Formula	Space group	Functional	Result
SrTiNi2	P4/mmm, no. 123	r2SCAN	Ti NQCC (absolute value) 24.6 MHz; highest Ti NQR frequency 5.26 MHz; principal component of the electric field gradient at the nickel site -5.13 ×10²¹ V/m²; Ni quadrupolar asymmetry parameter ηQ 0.00; Ni NQCC (absolute value) 20.1 MHz; highest Ni NQR frequency 10.0 MHz
Ba5AgAu2	I4/mcm	r2SCAN	shear elastic modulus 5.9 GPa; modulus of elasticity in tension 16.1 GPa; Poisson's ratio σ 0.37; density 6.21 g/cm³; bulk modulus −V(∂P/∂V) 20.3 GPa; Ranganathan–Ostoja-Starzewski anisotropy index 0.34
Eu2AuGe3	Fmmm, no. 69	r2SCAN	electronic density of states at the Fermi level N(EF) 0.43 per eV per atom
Sc7Au2S2	Imm2	r2SCAN	ρλ figure of merit along the worst transport axis 100 ×10⁻¹⁶ Ω m²; transport spin polarisation 9 %
Sn2Si2O7	P-1, no. 2	r2SCAN	mean Sn Bader volume 15.6 Å^3; mean Si Bader volume 2.8 Å^3; mean O Bader volume 14.5 Å^3
Fr2KZrOF5	I4mm, no. 107	r2SCAN	splitting of the top two valence bands 0.00 eV
Ba2SrBi2	Cmc21, no. 36	r²SCAN+rVV10	average Bader charge of Ba 1.27 e; average Bader charge of Sr 1.30 e; average Bader charge of Bi -1.92 e
Pd9GaSb2	P4/mmm	r2SCAN	partial DOS of Pd 4d states at EF per eV and Pd atom 0.25; partial DOS of Ga 4s states at EF per eV and Ga atom 0.050; partial DOS of Ga 4p states at EF per eV and Ga atom 0.16; partial DOS of Sb 5s states at EF per eV and Sb atom 0.053; partial DOS of Sb 5p states at EF per eV and Sb atom 0.50
fluorite-type PtGa2	Fm-3m	r2SCAN	number of 5d electrons per platinum atom in filled states 8.9; occupied Pt 5d band center relative to the Fermi level -4.04 eV; number of 4s electrons per gallium atom in filled states 1.1; occupied Ga 4s band center relative to the Fermi level -6.86 eV; number of 4p electrons per gallium atom in filled states 2.0; occupied Ga 4p band center relative to the Fermi level -4.05 eV
ordered YAgTe1.5S0.5	Cm, no. 8	r²SCAN+rVV10	VBM-referenced center of mass of the occupied Te 5p partial DOS -2.77 eV; number of 3p electrons per sulfur atom in filled states 4.8; VBM-referenced center of mass of the occupied S 3p partial DOS -3.59 eV
PtIrTe3	R-3m, no. 166	r²SCAN+rVV10	calculated SOC-corrected band gap 0.00 eV
C8H4CuN4NiS4	P42/mmc, no. 131	r²SCAN+rVV10	E_f 0.06 eV atom⁻¹
Fr3RhO3	P21/m, no. 11	r²SCAN+rVV10	convex hull distance ΔE_hull 16 meV per atom; density 7.34 g/cm³; formation energy with SOC -1.208 eV atom⁻¹
Rb2Ce2MnSe6	C2/m, no. 12	r²SCAN+rVV10	convex hull distance ΔE_hull 86 meV per atom; energy of cohesion 4.31 eV atom⁻¹; density 4.62 g/cm³
C9H12BIO5	P-1	r²SCAN + SOC	VB spin splitting 0.00 meV; VB spin-splitting coefficient α 0.00 eV Å; spin splitting of the conduction band 0.00 meV; CB spin-splitting coefficient α 0.00 eV Å
MgSnBi2	I-42d	r²SCAN+rVV10	11 component of the elastic stiffness tensor in Voigt notation 46.1 GPa; 12 component of the elastic stiffness tensor in Voigt notation 30.1 GPa; 13 component of the elastic stiffness tensor in Voigt notation 30.1 GPa; 33 component of the elastic stiffness tensor in Voigt notation 47.4 GPa; 44 component of the elastic stiffness tensor in Voigt notation 19.2 GPa; 66 component of the elastic stiffness tensor in Voigt notation 17.2 GPa